First-principles data

Crystal & Symmetry & System & Theory & Remark & Result \\
\hline
one F atom replacing one O atom in amorphous In-Ga-Zn oxide (In:Ga:Zn atomic ratio 1:1:2) & - & first coordination shell of the O site before defect formation: Zn 1.98 Å, In 2.11 Å, Zn 2.13 Å, In 2.21 Å & HSE & a learned potential made the glass; not checked against measurements; one site in one model & O vacancy filling energy relative to ½F$_2$ (q = 0 empty, q = +1 filled, E$_F$ at the CBM, negative if exothermic) -4.17 eV; O vacancy filling energy relative to ½F$_2$ (q = +2 empty, q = +1 filled, E$_F$ at the CBM, negative if exothermic) -4.93 eV \\
multilayer WS$_2$ with 4 layers in AbA–BcB–CbC–BcB registry & - & stacking listed bottom to top, anions in uppercase & DFT-LDA & not checked against measurements & van der Waals gap between the facing atomic planes of layers 1 and 2 from the bottom 2.939 Å; van der Waals gap between the facing atomic planes of layers 2 and 3 from the bottom 2.948 Å; van der Waals gap between the facing atomic planes of layers 3 and 4 from the bottom 2.946 Å \\
one Ag atom replacing one Si atom 4.4 Å under the Si-terminated (112) face of WSi$_2$ in its tetragonal form & - & - & r2SCAN+rVV10 on rescaled rev-vdW-DF2 geometries & the same calculation in rev-vdW-DF2 missed its lab check on pure metals & substitutional formation energy E$_{form}$ (Ag supplied by solid silver, Si removed to solid silicon) 3.16 eV \\
reaction Ni(iPr-amd)* + H* → Ni* + HiPr-amd* on Si-terminated NiSi2(111) & - & HiPr-amd: N,N'-diisopropylacetamidine, iPr-amd: N,N'-diisopropylacetamidinate & RPBE//rev-vdW-DF2 & this method puts whole depositions too far uphill & Δ$_r$E for separately adsorbed species 0.58 eV \\
α-As$_2$Se$_3$ & - & tin atom occupying an arsenic lattice site, site 4e (3 × Se, mean bond length 2.42 Å) & r2SCAN+rVV10 with HSE06 band edges & a charge may not be stable; such peaks were too low in GaN; this method missed its lab check on levels & vertical emission energy for radiative electron capture by the 0 state 0.79 eV \\
gas-phase reaction TiCl3(NHiPr) → TiCl3(NH2) + propene & - & - & PBE0-D3(BJ) & not checked against measurements & heat of reaction at 298 K (ΔH, negative if exothermic) 97.1 kJ mol⁻¹; ΔS of reaction at T = 298 K and p = 1 bar 193 J/(mol K) \\
polar orthorhombic (Pca21) HfO$_2$ with Sr on 3.12% of the cation sites and compensating vacancies on 1.56% of the O sites & - & epitaxially strained to the (111) plane of the polar phase at 0% biaxial strain, in its own lowest-energy orientation, single Hf$_{31}$SrO$_{63}$ SQS & r2SCAN+rVV10 & - & unit-cell volume per cation site 33.36 Å3; in-plane film stress, averaged over the two in-plane directions (tensile > 0) 0.0 GPa \\
hydroxylated alpha-Al$_2$O$_3$ (0001) carrying 15.3 × 10¹⁴ bridging OH/cm² & - & band of the antisymmetric deformation of CH3 bonded to O (mixed with the antisymmetric deformation of CH3 bonded to C; 2 modes per cell) at the reacting site after the step O-H* + Hf(MeCp)2Me(OMe) → O-Hf(MeCp)2(OMe)* + CH4, lateral cell size 1.4 nm² & rev-vdW-DF2 & such values missed their lab check in r2SCAN+rVV10; the product may have lower forms & intensity-weighted average harmonic wavenumber 1435 cm⁻¹ \\
oxidation of Si(GeH$_3$)$_2$(OH)-SiH$_3$ (a cluster analogue of SiGe) at its Si-Si linkage by H$_2$O$_2$ in aqueous media & - & stepwise oxidative pathway, 1 M etchant, 3 added explicit waters & B3LYP-D4/C-PCM & this method missed its lab check & free energy difference at 25 °C between the two points that fix the ωB97M-V barrier (upper minus lower) 102.3 kJ mol⁻¹ \\
the gas-phase ion-pair formation e⁻ + MoO2I2 → MoO2I⁺ + I⁻ + e⁻ & - & - & B2GP-PLYP-D3(BJ)//ωB97X-D3(BJ) & not checked against measurements & 0 K thermochemical threshold energy 8.94 eV \\
OH-terminated amorphous HfO$_2$ (6.7 OH nm⁻²) & - & reaction Hf(NMe2)4 → HfC8H24N4(H)* (in which the surface's O-H bond parts, with what it took from the surface in brackets; Hf(NMe2)4 = tetrakis(dimethylamido)hafnium) at a full inhibitor layer of hexamethyldisilazane (bound by SiMe3(NHSiMe3) + H* → SiC3H9* + SiC3H11N; 2.5 per nm²), A = 1.19 nm², P = 10 Pa & transition-state theory on optB88-vdW//r2SCAN+rVV10 & not checked against measurements; a product has no bond to the surface, and might desorb; one patch of a glass that a learned potential made; the product can fall back, so it assumes a further step that takes 1 s; with estimated vibrations & log10(net TOF / s⁻¹) at 150 °C, without competing reactions -10.8; log10(net TOF / s⁻¹) at 250 °C, without competing reactions -12.7; log10(net TOF / s⁻¹) at 350 °C, without competing reactions -14.0 \\
amorphous mixed oxide of indium, gallium and zinc in the atomic proportions 1:3:6 & - & Ga atom (bonded to 4 O; 3.40 Å from the defect) at interstitial H (charge +1; as a hydroxyl; nearest metals Zn at 2.5 Å, Zn at 2.5 Å, Zn at 2.5 Å, In at 2.6 Å and Zn at 3.1 Å) & LAK on r2SCAN geometries & such values missed their lab check; a learned potential made the glass & gallium-71 quadrupolar coupling C_Q -16.2 MHz \\
dissociation of adsorbed CHC into C2* and H* on Al-terminated Al$_3$Ta(110) & - & - & optB88-vdW//rev-vdW-DF2 & not checked against measurements & Δ$_r$E for separately adsorbed species 0.74 eV \\
aqueous Ga-P scission with HF as the etching species (Ga(OH)$_2$(H$_2$O)-PH$_2$ cluster for GaP) & - & no further explicit waters, etchant at 1 mol/L, a path on which the metal first binds the new group & PBE0-D3(BJ)/SMD//B3LYP-D4 & this method missed its lab check; includes the metal's uptake of water; the metal may hold too few waters & Gibbs energy change ΔG for forming the prereaction complex from the separated reactants at 25 °C -19.1 kJ mol⁻¹; free energy of TS1 (Ga–F formation with H transfer) relative to the isolated reactants at 25 °C 17.1 kJ mol⁻¹; free-energy difference at 25 °C (first intermediate, with the bond intact and a non-water entering group attached to the metal, minus separated reactants) -42.5 kJ mol⁻¹; ΔG‡ of TS2 (2 H transfers) measured from the separated reactants at 25 °C 25.5 kJ mol⁻¹; Gibbs free energy of the second intermediate (bond intact, new non-water ligand on the metal) relative to the separated reactants at 25 °C -24.4 kJ mol⁻¹; ΔG‡ for Ga-P bond cleavage via TS3 measured from the separated reactants at 25 °C 8.2 kJ mol⁻¹ \\
Ag self-diffusion along the symmetric Σ5 [001] tilt boundary with (210) boundary plane in fcc Ag & - & - & GGA-PBEsol & the same calculation in r2SCAN missed its lab check & migration activation energy of Ag monovacancies along [001] 0.42 eV; E$_m$^SIA along [001] for Ag 0.30 eV \\
CH$_3$NCH$_2$* → CH$_3$NCH* + H* on Co/Si-terminated CoSi(100) & - & - & r2SCAN+rVV10//rev-vdW-DF2 & the same calculation in rev-vdW-DF2 missed its lab check; the slab's lower magnetic state isn't used & barrier height from the adsorbed reactant to the transition state 0.63 eV; energy of the activated complex relative to the reactant in the gas phase -1.49 eV \\
cyclic CH$_2$CH$_2$CH$_2$CH$_2$CH$_2$CH$_2$ adsorbed on the W(110) surface & - & - & detailed balance with unit sticking on optB88-vdW//rev-vdW-DF2 & the same calculation in rev-vdW-DF2 missed its lab check on binding energies & lg(k$_{des}$/s⁻¹) at T = 200 °C 7.7; lg(k$_{des}$/s⁻¹) at T = 300 °C 9.0; lg(k$_{des}$/s⁻¹) at T = 400 °C 9.8 \\
OH-terminated amorphous SiO$_2$ (4.1 OH nm⁻²) & - & reaction [C2H3O2]* + Mo(NMe2)4 → NMe2* + [C2H3O2]Mo(NMe2)3 (Mo(NMe2)4 = tetrakis(dimethylamido)molybdenum) at a full inhibitor layer of acetic acid (bound by AcOH + OH* → C2H3O2* + H2O; 3.4 per nm²), less one molecule per cell,, lateral cell area: 1.45 nm² & optB88-vdW//r2SCAN+rVV10 & not checked against measurements; one patch of a glass that a learned potential made; the slab has a lower form & final-state energy with products adsorbed, relative to reactants at infinite separation -1.07 eV; energy of the separated products relative to the separated reactants -0.15 eV \\
amorphous mixed oxide of indium, gallium and zinc in the atomic proportions 5:1:3 & - & Zn atom (bonded to 4 O; 3.10 Å from the defect) at interstitial H (charge -1; as a hydroxyl; nearest metals Zn at 2.4 Å, In at 2.5 Å, In at 2.6 Å, In at 2.9 Å and In at 3.1 Å) & LAK on r2SCAN geometries & such values missed their lab check; a learned potential made the glass; it may ionize in a larger cell; metals trap two of the electrons, and in HSE06 such forms are almost never as stable as charge +1; includes a lasting rearrangement of the glass & nuclear quadrupole coupling constant C_Q of ⁶⁷Zn -21.5 MHz \\
N on O's site in amorphous In-Ga-Zn oxide (In:Ga:Zn = 10:1:1) & - & at an O site originally bonded to In at 2.09 Å, In at 2.15 Å, In at 2.26 Å, In at 2.42 Å & HSE & a learned potential made the glass; not checked against measurements, and a related check on crystals missed; the RPA puts such levels lower in energy; one site in one model; includes a lasting rearrangement of the glass & transition level ε(+1/-1) measured down from the CBM 0.39 eV \\
Pt & Fm-3m & adsorbed atomic S on the (111) surface, unreconstructed, with the B step (close-packed, with a triangular microfacet), on the vicinal (332) surface with terraces 12.8 Å wide, one S per 8.3 Å of step, with S at the step, bonded to 2 Pt of the step's edge and 1 Pt of the step's foot & GGA-PBEsol & not checked against measurements; on a coarse k-mesh; may be a saddle & relative energy ΔE with respect to the preferred site at the step 0.41 eV \\
metathesis reaction CoCl$_2$ + Al(CH$_3$)$_3$ → Co(CH$_3$)Cl + Al(CH$_3$)$_2$Cl in the gas phase & - & - & ωB97X-D3(BJ) & - & molar reaction entropy Δ$_r$S at T = 298 K and p = 1 bar 14.3 J/(mol K); zero-point energy difference (products minus reactants) -0.2 kJ mol⁻¹ \\
clean (11$\bar{2}$0)-oriented GaN surface & - & reaction GeH4(g) → GeH3* + H* (dissociative adsorption; GeH3 goes to the Ga atom and H to the N atom) at two bonded surface atoms (bare Ga and bare N), periodic cell with a 1.14 nm² cross section & RPBE//r2SCAN+rVV10 & not checked against measurements & E$_{ads}$ before reaction (negative = bound) 0.16 eV; reaction energy ΔE$_r$ with respect to the isolated reactants -0.98 eV \\
clean ($\bar{1}$11)-oriented monoclinic ZrO$_2$ surface & - & surface Zr atom (bonded to 8 O; 4.6 Å below the adsorbate-free surface's top heavy atom; one of 2 alike) beside reacted F2 (split into 2 × F (on Zr)), surface coverage 0.75 nm⁻² & HSE06 ΔSCF on r2SCAN+rVV10 geometries & its lab check passed, but had no case like this; other products may be lower; less sure for a transition metal in a compound & Zr 3d5/2 CLS relative to the substrate component -0.09 eV \\